La2YTaO7 (Cmmm) by r2SCAN (remark: doubtful) -> electron band mass 0.96 m₀
InAl2P3 (P3m1) by PBE+D4 -> electron band mass 0.36 m₀
buetschliite (K2CaC2O6), (0001) biaxial strain, ε∥ = +3%, ε⊥ = 0 by LDA -> electron band mass 1.05 m₀
Sc3YAl2N6 (Pmm2) by vdW-DF2 (remark: doubtful) -> electron band mass 0.35 m₀